Simulation summary

Crystal & Space group & System & Theory & Remark & Result \\
\hline
tetragonal BaAg$_3$In$_4$ intermetallic & P4/mmm, No. 123 & Al$_{In}$, 6.25% Al substitution & r2SCAN & - & lattice constant a 4.740 Å; lattice constant c 9.113 Å; mean distance from the doped site to its 4 nearest neighbours 2.737 Å; change in volume per atom -0.607 % \\
tetragonal VRh intermetallic & P4/mmm, No. 123 & (1 0 1) surface, thickness t = 6.5 Å & rev-vdW-DF2 & - & work function 4.99 eV \\
tetragonal La$_2$RuAgC (lanthanum ruthenium silver carbide) & P4/mmm, No. 123 & Cd$_{Ag}$, 1 of 6 replaced & LDA & - & density of states within about 0.4 eV of the Fermi level 0.559 states/eV per atom \\
Pd3Cu & P63/mmc & - & OFR2 & - & density of states within about 0.2 eV of the Fermi level 1.170 states/eV per atom \\
monoclinic HCuOF & P2$_1$/c, No. 14 & Ag$_{Cu}$, 1 of 8 replaced & r2SCAN & - & net spin moment of the cell 0.000 μB; largest spin moment on one atom 0.721 μB \\
rhombohedral TaNiSi (tantalum nickel silicide) & R$\bar{3}$m, No. 166 & - & MACE-MPA-0 (machine-learned potential) & - & formation energy -0.13 eV per atom \\
orthorhombic Ru$_2$Sn$_3$Pb intermetallic & Fmm2, No. 42 & - & BLYP & - & density of states within about 0.4 eV of the Fermi level 0.876 states/eV per atom; energy of mixing from RuSn2 and RuPb2 in the I4/mcm structure 11.09 meV/atom \\
HfTaPd6 & P63/mmc & neutral Hf vacancy, 48-atom cell & PBEsol & - & density of states within about 0.4 eV of the Fermi level 0.300 states/eV per atom \\
D019 Ti$_3$In & P6$_3$/mmc, No. 194 & Mn$_{Ti}$, 1 of 18 replaced & r2SCAN+rVV10 & doubtful: the cells may be in different spin or electronic states, so their differences needn't come from the stated change & density of states within about 0.4 eV of the Fermi level 0.904 states/eV per atom \\
CeO & Fm-3m & neutral O vacancy, 32-atom cell, Ce-rich & SevenNet-l3i5 (machine-learned potential) & - & formation energy 0.93 eV \\
tetragonal CoPtNi$_2$ intermetallic & P4/mmm, No. 123 & - & LDA & - & formation energy -0.04 eV per atom \\
CaRh6Ge3Sb & P-6m2 & Si substituting for Ge, 1 in 9 & r2SCAN & - & density of states within about 0.4 eV of the Fermi level 0.372 states/eV per atom \\
monoclinic Cd$_2$HgZn$_3$S$_6$ (cadmium mercury zinc sulfide) & Pm, No. 6 & neutral Hg$_{i}$, 24-atom simulation cell & DD-RSH-CAM+SOC & - & calculated widest gap near the Fermi level 1.453 eV; calculated gap between filled and empty levels 1.453 eV \\
Ba5V5O14 & P-3m1 & C substituting for O (2-fold site), 1 in 14 & r2SCAN & doubtful: the average over energy may be far from the value at the Fermi level itself, and can even change the other way & density of states within about 0.4 eV of the Fermi level 0.214 states/eV per atom; spin polarisation near the Fermi level 90.02 % \\
BiSb5S2Te7 & P1 & Sn substituting for Sb (site 2 of 5), 1 in 10 & rev-vdW-DF2 & - & calculated gap between filled and empty levels 0.000 eV \\
cubic HfAgCuIn intermetallic & F$\bar{4}$3m, No. 216 & - & r2SCAN & - & volume 17.6 Å³ per atom \\
tetragonal Y$_2$CuAl$_7$ intermetallic & P4mm, No. 99 & neutral V$_{Al}$ (site 2 of 5), 30-atom simulation cell & r2SCAN & - & density of states within about 0.4 eV of the Fermi level 0.293 states/eV per atom \\
BaCaPb & P4/nmm & - & r2SCAN+rVV10 & - & formation energy -0.77 eV per atom \\
triclinic AgGaBr$_2$I$_2$ & P1, No. 1 & neutral Ga$_{Br}$ (site 1 of 2), 30-atom simulation cell & HSE06 & - & mean outward shift of the defect site's first shell of neighbours -0.151 Å; largest shift of a host atom 0.884 Å \\
tetragonal K$_2$Ca$_2$PAs & P4mm, No. 99 & Si$_{As}$, 1 of 4 replaced & SCAN0 & - & net spin moment of the cell 1 μB; largest spin moment on one atom 0.222 μB \\
ScCuO$_2$ (scandium copper oxide) & - & (11$\bar{2}$0)-oriented slab, thickness ≈ 10 Å & optPBE-vdW & - & calculated smallest direct gap 2.339 eV \\
tetragonal CaCuO$_2$ (calcium copper oxide) & P4/mmm, No. 123 & N$_{O}$, 1 of 16 replaced & HSE06 & doubtful: it includes the strain energy of another functional's geometry & substitution energy 4.78 eV \\
Sr2Pt6BSb & R-3m & - & PBEsol & - & density of states within about 0.4 eV of the Fermi level 0.307 states/eV per atom \\
rhombohedral CsLaTe$_2$ (cesium lanthanum telluride) & R$\bar{3}$m, No. 166 & neutral V$_{Cs}$, supercell size: 28 atoms, reference: pure elements & r2SCAN & - & formation energy 3.35 eV \\